Calculated properties

[DD-PBE0] +2 charge state of the peroxide created when holes self-trap in amorphous 1:3:2 In-Ga-Zn oxide (remark: a learned potential made the glass; not checked against measurements, and a related check on crystals missed): site-to-site spread (1σ) in the +2/0 transition level for sites at the top of the valence band = 0.17 eV, standard deviation of the (+2/0) charge transition level above the VBM, across sites at the top of the valence band = 0.17 eV
[DD-PBE0] +2 charge state of the peroxide created when holes self-trap in amorphous 2:1:1 In-Ga-Zn oxide (remark: a learned potential made the glass; not checked against measurements, and a related check on crystals missed): site-to-site spread (1σ) in the +2/0 transition level for sites at the top of the valence band = 0.16 eV, standard deviation of the (+2/0) charge transition level above the VBM, across sites at the top of the valence band = 0.11 eV